DFT results

## Si(100)-(2×1), with one F on each dimer atom, etch step (*Si)2(*SiF)GeF + F2(g) → (*Si)(*SiF)GeF2 + *SiF (F2 breaking the Ge-Si back bond; Ge in place of the reacting Si atom), 1.18 nm² cell
r2SCAN+rVV10 results
new germanium–fluorine bond length in the product: 1.72 Å
new silicon–fluorine bond length in the product: 1.63 Å

## Ge(111), with one H on each top Ge atom, etch step (*Ge)3GeH + HF(g) + H2O(g) → (*Ge)3GeF + H2(g) + H2O(g) (HF replacing H, with H2O as the proton's relay), 1.25 nm² cell
r2SCAN+rVV10 results
interatomic distance between the newly bonded Ge and F atoms in the product: 1.77 Å

## H-terminated Si$_{0.5}$Ge$_{0.5}$(100)-(2×1) surface with one H per dimer atom, etch step (*Si)2(*SiH)GeH + F2(g) → (*Si)(*SiH)GeHF + *SiF (F2 breaking the Ge-Si back bond), at a site where one Ge atom starts bonded to H at 1.54, Si at 2.40, Si at 2.41, Si at 2.44 Å, 1.22 nm² cell
r2SCAN+rVV10 results
remark: one random arrangement of the alloy
new germanium–fluorine bond length in the product: 1.75 Å
new silicon–fluorine bond length in the product: 1.62 Å